Simulation summary

Within HSE06 on r²SCAN geometries, an O atom (bonded to 1 Ga and 2 Zn; 3.00 Å from the defect) at an O vacancy holding one H (charge -1; as H on metal; the missing O was bonded to 1 Ga and 3 Zn; nearest metals Zn at 1.6 Å, Zn at 2.2 Å, Zn at 2.2 Å, Ga at 2.3 Å and Zn at 3.3 Å) in a-GaZnO (Ga:Zn = 1:5) (remark: such values missed their lab check; a learned potential made the glass; it may ionize in a larger cell; metals trap two of the electrons, and in HSE06 such forms are almost never as stable as charge +1) is found to have a C_Q (e²qQ/h) of ¹⁷O of 5.07 MHz.
Within HSE06 on r²SCAN geometries, an O atom (bonded to 1 In and 3 Zn; 3.96 Å from the defect) at interstitial H (charge -1; as a hydroxyl; nearest metals Zn at 2.4 Å, In at 2.6 Å, Ga at 2.6 Å, Ga at 2.6 Å and Zn at 2.7 Å) in amorphous In-Ga-Zn-O (In:Ga:Zn = 1:3:6) (remark: such values missed their lab check; a learned potential made the glass; metals trap two of the electrons, and in HSE06 such forms are almost never as stable as charge +1) is found to have a C_Q (e²qQ/h) of ¹⁷O of 2.98 MHz.
Within LAK on r²SCAN geometries, an O atom (bonded to 1 In and 2 Ga; 3.01 Å from the defect) at an O vacancy (charge +2; the missing O was bonded to 4 In; nearest metals In at 2.2 Å, In at 2.4 Å, In at 2.6 Å, Ga at 2.7 Å and In at 2.8 Å) in amorphous In-Ga-Zn-O (In:Ga:Zn = 2:3:1) (remark: such values missed their lab check; a learned potential made the glass) is found to have a C_Q (e²qQ/h) of ¹⁷O of 5.11 MHz.
Within r²SCAN, an O atom (bonded to 1 In and 3 Zn; 2.62 Å from the defect) at an O vacancy (charge 0; the missing O was bonded to 1 In and 3 Zn; nearest metals Zn at 1.8 Å, Zn at 1.9 Å, In at 2.2 Å, Zn at 2.8 Å and Zn at 3.4 Å) in a-InZnO (In:Zn = 1:3) (remark: such values missed their lab check; a learned potential made the glass) is found to have a C_Q (e²qQ/h) of ¹⁷O of -1.58 MHz and a quadrupole asymmetry parameter η of 0.78.
An O atom (bonded to 3 In; 3.48 Å from the defect) at an O vacancy holding one H (charge -1; as H on metal; the missing O was bonded to 1 In, 1 Ga and 1 Zn; nearest metals Ga at 1.5 Å, Zn at 1.9 Å, In at 2.0 Å, Zn at 3.4 Å and Zn at 3.7 Å) in amorphous In-Ga-Zn-O (In:Ga:Zn = 2:1:2) was studied in HSE06 on r²SCAN geometries (remark: such values missed their lab check; a learned potential made the glass; it may ionize in a larger cell; metals trap two of the electrons, and in HSE06 such forms are almost never as stable as charge +1), where its C_Q (e²qQ/h) of ¹⁷O equals 4.19 MHz.
An O atom (bonded to 4 Zn; 3.52 Å from the defect) at an O vacancy (charge +2; the missing O was bonded to 1 In and 3 Zn; nearest metals In at 1.9 Å, Zn at 2.2 Å, Zn at 2.6 Å, Zn at 3.0 Å and Zn at 3.3 Å) in a-InZnO (In:Zn = 1:1) was studied in r²SCAN (remark: such values missed their lab check; a learned potential made the glass; includes a lasting rearrangement of the glass), where its C_Q (e²qQ/h) of ¹⁷O equals 2.30 MHz and its quadrupole asymmetry parameter η equals 0.45.
An O atom (bonded to 2 In and 2 Zn; 3.92 Å from the defect) at interstitial H (charge -1; as H on metal; nearest metals Zn at 1.7 Å, Zn at 1.8 Å, In at 2.9 Å, Zn at 3.0 Å and Zn at 3.2 Å) in a-InZnO (In:Zn = 1:2) was studied in LAK on r²SCAN geometries (remark: such values missed their lab check; a learned potential made the glass; usually not the lowest form at this charge), where its C_Q (e²qQ/h) of ¹⁷O equals -2.76 MHz.
An O atom (bonded to 3 In and 1 Zn; 2.79 Å from the defect) at an O vacancy (charge 0; the missing O was bonded to 1 Ga and 3 Zn; nearest metals Zn at 1.6 Å, Ga at 1.7 Å, Zn at 2.3 Å, Zn at 2.5 Å and In at 3.2 Å) in amorphous In-Ga-Zn-O (In:Ga:Zn = 3:2:1) was studied in HSE06 on r²SCAN geometries (remark: such values missed their lab check; a learned potential made the glass), where its C_Q (e²qQ/h) of ¹⁷O equals -2.91 MHz.
An O atom (bonded to 2 In and 2 Zn; 3.37 Å from the defect) at an O vacancy holding two H (charge +2; as one H on metal and a hydroxyl; the missing O was bonded to 4 In; nearest metals In at 2.2 Å, In at 2.2 Å, In at 2.5 Å, Zn at 3.0 Å and In at 3.1 Å) in amorphous In-Ga-Zn-O (In:Ga:Zn = 2:1:3) was studied in r²SCAN (remark: such values missed their lab check; a learned potential made the glass; includes a lasting rearrangement of the glass), where its C_Q (e²qQ/h) of ¹⁷O equals 3.03 MHz and its quadrupole asymmetry parameter η equals 0.67.
An O atom (bonded to 2 Ga and 2 Zn; 2.50 Å from the defect) at an O vacancy (charge 0; the missing O was bonded to 2 Ga and 1 Zn; nearest metals Zn at 1.6 Å, Ga at 1.7 Å, Ga at 2.3 Å, Ga at 2.8 Å and Zn at 3.7 Å) in amorphous In-Ga-Zn oxide (In:Ga:Zn = 1:2:1) was studied in LAK on r²SCAN geometries (remark: such values missed their lab check; a learned potential made the glass), where its C_Q (e²qQ/h) of ¹⁷O equals -4.22 MHz.
Within LAK on r²SCAN geometries, an O atom (bonded to 1 Ga and 2 Zn at 1.81 to 1.94 Å) in amorphous In-Ga-Zn-O (In:Ga:Zn = 5:1:6) (quenched sample no. 6, free of defects) (remark: such values missed their lab check; a learned potential made the glass) is found to have a C_Q (e²qQ/h) of ¹⁷O of 3.63 MHz.
An O atom (bonded to 2 Ga and 1 Zn; 3.18 Å from the defect) at interstitial H (charge -1; as a hydroxyl; nearest metals Zn at 2.6 Å, Ga at 2.6 Å, Zn at 2.7 Å, Zn at 2.8 Å and Ga at 2.9 Å) in a-GaZnO (Ga:Zn = 1:1) was studied in r²SCAN (remark: such values missed their lab check; a learned potential made the glass; metals trap two of the electrons; the sign means little, as η is near 1), where its C_Q (e²qQ/h) of ¹⁷O equals 4.38 MHz and its quadrupole asymmetry parameter η equals 0.93.
An O atom (bonded to 2 In and 1 Ga; 3.17 Å from the defect) at an O vacancy holding one H (charge +1; as H on metal; the missing O was bonded to 1 In and 2 Ga; nearest metals Ga at 1.6 Å, In at 2.2 Å, Ga at 2.8 Å, In at 3.4 Å and Ga at 3.6 Å) in a-InGaO (In:Ga = 1:1) was studied in LAK on r²SCAN geometries (remark: such values missed their lab check; a learned potential made the glass; includes a lasting rearrangement of the glass), where its C_Q (e²qQ/h) of ¹⁷O equals 4.88 MHz.
Within LAK on r²SCAN geometries, an O atom (bonded to 1 In and 2 Ga; to 1 In and 3 Ga without the defect; 1.79 Å from the defect) at an O vacancy (charge +2; the missing O was bonded to 3 Ga; nearest metals Ga at 1.8 Å, Ga at 2.1 Å, Ga at 2.8 Å, In at 3.1 Å and Ga at 3.5 Å) in a-InGaO (In:Ga = 1:2) (remark: such values missed their lab check; a learned potential made the glass) is found to have a C_Q (e²qQ/h) of ¹⁷O of 4.21 MHz.
Within LAK on r²SCAN geometries, an O atom (bonded to 1 In, 1 Ga and 1 Zn; 3.28 Å from the defect) at an O vacancy holding one H (charge -1; as H on metal; the missing O was bonded to 1 In, 1 Ga and 2 Zn; nearest metals Ga at 1.7 Å, Zn at 1.9 Å, Zn at 1.9 Å, In at 2.6 Å and Ga at 3.2 Å) in amorphous In-Ga-Zn-O (In:Ga:Zn = 4:2:3) (remark: such values missed their lab check; a learned potential made the glass; metals trap two of the electrons, and in HSE06 such forms are almost never as stable as charge +1) is found to have a C_Q (e²qQ/h) of ¹⁷O of 5.75 MHz.
An O atom (bonded to 3 In and 1 Ga; 3.39 Å from the defect) at an O vacancy holding one H (charge -1; as H on metal; the missing O was bonded to 1 In, 1 Ga and 1 Zn; nearest metals Ga at 1.7 Å, Zn at 1.7 Å, In at 2.4 Å, Ga at 2.6 Å and In at 2.9 Å) in amorphous-phase InGaZnO$_{4}$ was studied in LAK on r²SCAN geometries (remark: such values missed their lab check; a learned potential made the glass; it may ionize in a larger cell; metals trap two of the electrons, and in HSE06 such forms are almost never as stable as charge +1; the sign means little, as η is near 1), where its C_Q (e²qQ/h) of ¹⁷O equals -2.09 MHz.
Within LAK on r²SCAN geometries, an O atom (bonded to 2 In and 2 Zn; 3.88 Å from the defect) at an O vacancy holding one H (charge -1; as H on metal; the missing O was bonded to 2 In and 2 Zn; nearest metals In at 1.6 Å, In at 2.0 Å, Zn at 2.1 Å, Zn at 3.2 Å and Zn at 3.5 Å) in amorphous In-Ga-Zn oxide (In:Ga:Zn = 5:1:3) (remark: such values missed their lab check; a learned potential made the glass; metals trap two of the electrons, and in HSE06 such forms are almost never as stable as charge +1; the sign means little, as η is near 1) is found to have a C_Q (e²qQ/h) of ¹⁷O of -1.58 MHz.
Within HSE06 on r²SCAN geometries, an O atom (bonded to 3 In and 1 Zn; 2.89 Å from the defect) at an O vacancy holding one H (charge -1; as H on metal; the missing O was bonded to 3 In; nearest metals In at 1.7 Å, In at 2.3 Å, In at 2.5 Å, In at 3.0 Å and In at 3.0 Å) in a-InZnO (In:Zn = 2:1) (remark: such values missed their lab check; a learned potential made the glass; the structure isn't a minimum in HSE06; it may ionize in a larger cell; metals trap two of the electrons, and in HSE06 such forms are almost never as stable as charge +1) is found to have a C_Q (e²qQ/h) of ¹⁷O of -3.40 MHz.
An O atom (bonded to 2 In and 1 Zn; 3.69 Å from the defect) at an O vacancy with one H 4.3 Å away (charge -1; as H on metal; the missing O was bonded to 2 In and 2 Zn; the metals nearest to the vacant site are In at 1.7 Å, Zn at 1.9 Å, Zn at 2.0 Å, Zn at 2.6 Å and Zn at 3.3 Å) in amorphous In-Ga-Zn-O (In:Ga:Zn = 1:1:2) was studied in LAK on r²SCAN geometries (remark: such values missed their lab check; a learned potential made the glass; it may ionize in a larger cell; metals trap two of the electrons, and in HSE06 such forms are almost never as stable as charge +1; includes a lasting rearrangement of the glass; the sign means little, as η is near 1), where its C_Q (e²qQ/h) of ¹⁷O equals 2.69 MHz.
An O atom (bonded to 2 Ga and 1 Zn; 2.50 Å from the defect) at interstitial H (charge -1; as H on metal; nearest metals Ga at 1.6 Å, Zn at 1.8 Å, Ga at 2.8 Å, Ga at 2.9 Å and In at 3.1 Å) in amorphous In-Ga-Zn oxide (In:Ga:Zn = 1:4:1) was studied in HSE06 on r²SCAN geometries (remark: such values missed their lab check; a learned potential made the glass; usually not the lowest form at this charge; includes a lasting rearrangement of the glass), where its C_Q (e²qQ/h) of ¹⁷O equals 5.24 MHz.
Within LAK on r²SCAN geometries, an O atom (bonded to 1 Ga and 3 Zn at 1.84 to 2.18 Å) in amorphous Ga-Zn oxide (Ga:Zn = 2:1) (defect-free, quenched sample 6) (remark: such values missed their lab check; a learned potential made the glass) is found to have a C_Q (e²qQ/h) of ¹⁷O of -2.29 MHz.
Within LAK on r²SCAN geometries, an O atom (bonded to 3 Ga; 2.67 Å from the defect) (the higher in coupling of 2 such) at an O vacancy holding two H (charge +2; as one H on metal and a hydroxyl; the missing O was bonded to 3 Ga; nearest metals Ga at 1.8 Å, Ga at 1.8 Å, Ga at 2.5 Å, Ga at 3.3 Å and Ga at 3.4 Å) in a-GaZnO (Ga:Zn = 5:1) (remark: such values missed their lab check; a learned potential made the glass) is found to have a C_Q (e²qQ/h) of ¹⁷O of 5.29 MHz.
Within HSE06 on r²SCAN geometries, an O atom (neighbours Ga at 1.84 Å (which has 5 O), Ga at 1.88 Å (4 O), Ga at 2.05 Å (4 O); 2.45 Å from the defect) at an O vacancy with one H 2.2 Å away (charge -1; as H on metal; the missing O was bonded to 3 Ga; the metals nearest to the vacant site are Ga at 1.5 Å, Ga at 1.6 Å, Ga at 2.2 Å, In at 3.2 Å and Ga at 3.4 Å) in amorphous In-Ga oxide (In:Ga = 1:5) (remark: such values missed their lab check; a learned potential made the glass; metals trap two of the electrons, and in HSE06 such forms are almost never as stable as charge +1) is found to have a C_Q (e²qQ/h) of ¹⁷O of 6.12 MHz and a quadrupole asymmetry parameter η of 0.65.
An O atom (bonded to 3 In and 1 Ga; to 2 In and 1 Ga without the defect; 2.91 Å from the defect) at an O vacancy holding one H (charge +1; as H on metal; the missing O was bonded to 1 In and 2 Ga; nearest metals In at 1.6 Å, Ga at 1.9 Å, Ga at 3.2 Å, In at 3.2 Å and Ga at 3.3 Å) in a-InGaO (In:Ga = 2:1) was studied in r²SCAN (remark: such values missed their lab check; a learned potential made the glass; includes a lasting rearrangement of the glass), where its C_Q (e²qQ/h) of ¹⁷O equals 2.26 MHz and its quadrupole asymmetry parameter η equals 0.84.